Y4AlGaN6 [C2/m]; rev-vdW-DF2 (remark: doubtful: the cell and its end members may not have kept one structure); excess enthalpy over a mechanical mixture of Immm Y2AlN3 and Immm Y2GaN3 -7.790 meV/atom